| crystal | space group | system | theory | remark | substitution energy [eV] |
|---|---|---|---|---|---|
| ordered InSe<sub>0.75</sub>S<sub>0.25</sub> | - | Sb<sub>Se</sub> (site 3 of 3) in a sheet, on 1 of 12 sublattice sites | MACE-MPA-0 (machine-learned potential) | - | 1.5 |
| Mg<sub>2</sub>O<sub>4</sub>Si | P-3m1, No. 164 | Nb<sub>Si</sub>, on 1 of 6 sublattice sites | HSE06 | doubtful: it includes the strain energy of another functional's geometry | 3.0 |
| Al<sub>5</sub>GaP<sub>3</sub>Sb<sub>3</sub> | Pmm2, No. 25 | Ge<sub>P</sub> (site 2 of 2), on 1 of 6 sublattice sites | HSE06 | - | 2.0 |
| omega-B<sub>2</sub>W | - | Co<sub>W</sub>, on 1 of 16 sublattice sites | r2SCAN | doubtful | 1.3 |
| Au<sub>4</sub>ScV | P4/mmm, No. 123 | Zn<sub>Au</sub> (next to 5 Au, 4 Sc and 1 V), on 1 of 16 sublattice sites | r2SCAN+rVV10 | doubtful: it includes the strain energy of another functional's geometry | 0.5 |
| Hf<sub>2</sub>Pt<sub>9</sub>Ta | P4/mmm, No. 123 | Ti<sub>Hf</sub>, on 1 of 4 sublattice sites | PBEsol | - | 0.7 |
| TaNbCo3Cu | Amm2 | W substituting for Ta, 1 in 6 | rev-vdW-DF2 | doubtful: it includes the strain energy of another functional's geometry | 0.6 |
| Ni3Cu3Al2 | R3m | Ag substituting for Cu (next to 4 Al, 1 Cu and 3 Ni), 1 in 12 | PET-OMAD-S (machine-learned potential) | - | 0.7 |